Calculated properties

DFT (PBEsol) run on W [Im-3m], Ag on W's site at the 1/2⟨111⟩ edge dislocation, Burgers vector 1/2⟨111⟩, line along ⟨112⟩, glide plane (110), one defect per 7.7 Å of line finished: distance from Ag to its nearest atom (in the bulk) = 2.77 Å, Löwdin charge of Ag (in the bulk) = 0.62 e
DFT (PBEsol) run on Mo [Im-3m], Ag on Mo's site at the 1/2⟨111⟩ 71° mixed dislocation, Burgers vector 1/2⟨111⟩, line along ⟨111⟩, glide plane (110), one defect per 8.1 Å of line finished: distance from Ag to its nearest atom (at the core) = 2.69 Å, Löwdin charge of Ag (at the core) = 0.51 e, distance of its best site from the core's centre = 2.2 Å, excess Voronoi volume of its best site in the clean core = 12.4 %
r2SCAN meta-GGA run on Ag interstitial in a-Na₂Si₂O₅, charge state q = 0, lowest-energy site per supercell, averaged over supercells (remark: this method missed its lab check; a learned potential made the glass) finished: distance from Ag to its nearest atom = 2.33 Å